## orthorhombic MgGeN2 (Pna21)
r2SCAN+rVV10 results
enthalpy of formation: -0.79 eV/atom

## MnPd5Si (P4/mmm)
r2SCAN+rVV10 results
ρ: 9.83 g/cm^3
energy above the lowest-energy combination of other phases: 9 meV per atom
cohesive energy E_c: 4.89 eV/atom
density of states at the Fermi energy: 0.25 per eV per atom

## orthorhombic Ca2Pt2Si (Fdd2, #43)
r2SCAN results
enthalpy of formation: -1.09 eV/atom

## monoclinic nickel(II) pyrovanadate (Ni2V2O7) (P21/c, #14), (001)-oriented surface
r2SCAN results
surface energy γ: 0.88 J/m^2

## tetragonal Ti2NbO6 (P42/mnm, #136)
r2SCAN results
enthalpy of formation: -3.14 eV/atom

## Ti5Si4 (P41212), dilute Fe solute
r2SCAN results
dissolution energy of iron: 0.10 eV
E_sol(Fe) at the solubility limit: 0.45 eV
Fe-induced volume change per dopant atom: -5.9 Å3

## monoclinic barium iridium trioxide (BaIrO3) (C2/c, #15)
r2SCAN+rVV10 results
enthalpy of formation: -1.85 eV/atom

## orthorhombic CaAlO(BO3) (Ccc2, #37)
DD-RSH-CAM results
computed band-gap energy: 9.22 eV